Simulation summary

Ru at the Mo Σ3 (111) symmetric tilt GB with [1-10] tilt axis (bcc), A = 0.69 nm² per solute by PBEsol (remark: the same calculation in r2SCAN missed its lab check) -> segregation energy at the preferred site with respect to the substitutional position in bulk Mo (negative = exothermic) -1.12 eV